Computed values

Q: What does DFT-LDA give for Ni9Al2Si [P4/mmm, #123] (under 3 GPa)?
A: The electronic density of states near the Fermi level (within about 0.4 eV) is 0.964 states/eV per atom.

Task: estimate the DFT (PBEsol) result for TaGeBi [P4/nmm, #129].
Answer: E_form -0.03 eV per atom

Q: What does rev-vdW-DF2 give for HfSnSe2Te2 [P3m1, #156]?
A: The electronic density of states near the Fermi level (within about 0.4 eV) is 0.339 states/eV per atom.

Task: estimate the optPBE-vdW result for C9H8BrNO [P-1] (at 4 GPa).
Answer: calculated band gap 2.68 eV

Q: What does r2SCAN meta-GGA give for InGa2Sc3N6 [Amm2, #38] (+2% (001) biaxial strain)?
A: The unit cell dimension a is 4.658 angstrom, the lattice parameter b is 3.665 angstrom, the c-axis length is 18.45 angstrom, the density is 4.989 g/cm3, the mean NN distance is 2.048 angstrom and the shortest N–X distance (X in the first shell) is 1.965 angstrom.

Task: estimate the optPBE-vdW result for GdPd2Si2 [I4/mmm, #139] (uniaxial strain ε = -1.5% along [001]).
Answer: mean atomic volume 17.6 Å3/atom

Q: What does DFT-LDA give for InCu2Sb [P4/mmm, #123]?
A: The lowest zone-centre optic mode frequency (negative when imaginary) is -61.34 cm-1.

Task: estimate the vdW-DF2 result for CsSe3 [P-1].
Answer: calculated band gap 0.82 eV